* CaPm30PtN30 (space group R-3): DFT-r2SCAN (remark: 4f moments left out) net magnetic moment 0.00 μB/atom
* Zr<sub>2</sub>SnO<sub>5</sub> (zirconium tin oxide) (space group P2<sub>1</sub>): DFT-r2SCAN net magnetic moment 0.00 μB/atom